We ran rev-vdW-DF2//r2SCAN+rVV10 on an inhibitor layer of (dimethylamino)trimethylsilane (bound by SiMe3(NMe2) + H* → SiC3H9* + C2H7N) on α-cristobalite SiO2(101) with 4.9 single silanols per nm² (1.63 nm² cell) (remark: r2SCAN+rVV10 missed its lab check on layers' densities and losses) and found that its coverage at saturation, defined by site exhaustion or by further molecules gaining over 0.5 eV less than the first is 2.5 molecules per nm². When an inhibitor layer of (diethylamino)trimethylsilane (bound by SiMe3(NEt2) + H* → SiC3H9* + C4H11N) on a-HfO₂ with a surface OH coverage of 6.7 per nm² (surface cell area 1.19 nm²) is calculated with ωB97M-V//r2SCAN+rVV10 (remark: r2SCAN+rVV10 missed its lab check on layers' densities and losses; one patch of a glass that a learned potential made), the coverage at saturation, defined by site exhaustion or by further molecules gaining over 0.5 eV less than the first is 3.3 molecules per nm². We ran HSE06-D3(BJ)//r2SCAN+rVV10 on an inhibitor layer of 2,2,6,6-tetramethyl-3,5-heptanedione (enol) (bound by Hthd + NH2* → C11H19O2* + NH3) on amorphous Si₃N₄ with 4.3 NH₂ and 4.3 NH per 100 Å² of surface (surface cell area 1.16 nm²) (remark: r2SCAN+rVV10 missed its lab check on layers' densities and losses; one patch of a glass that a learned potential made; the slab has a lower form; this layer may not form) and found that its coverage at saturation, defined by site exhaustion or by further molecules gaining over 0.6 eV less than the first is 1.7 molecules per nm². When an inhibitor layer of iodoethane (bound by EtI → C2H4* + I* + ½ H2) on W(110) (clean surface) (surface cell area 1.48 nm²) is calculated with rev-vdW-DF2//r2SCAN+rVV10 (remark: r2SCAN+rVV10 missed its lab check on layers' densities and losses; the first product reacted further), the coverage at saturation, defined by site exhaustion or by further molecules gaining over 1.7 eV less than the first is 2.7 molecules per nm². When an inhibitor layer of HCOOH (bound by HCOOH → CHO2* + ½ H2) on Mo(110) (clean surface) (surface cell area 1.54 nm²) is calculated with rev-vdW-DF2//r2SCAN+rVV10 (remark: r2SCAN+rVV10 missed its lab check on layers' densities and losses; the full layer is bonded otherwise than a lone molecule), the coverage at saturation, defined by site exhaustion or by further molecules gaining over 1.7 eV less than the first is 7.2 molecules per nm².